Computed values

When Ca2 H8 Th1 (Immm) is calculated with r²SCAN, the mean Bader charge (Ca) is 1.50 e, the mean Bader charge (Th) is 2.23 e and the mean Bader charge (H) is -0.65 e.